Computed values

compound	space group	case	functional	adsorption energy of whole N2 in RPBE [eV]
U4Tc7Ge6	Im-3m	(211) surface	RPBE	-0.62
Ac6N5F	C2/m	(10-1) surface plane	RPBE	-0.20
scandium nickel silicide ScNiSi	Pnma	(101) surface plane	RPBE	-0.33
dimolybdenum phosphide	Pnma	(011) surface plane	RPBE	-0.77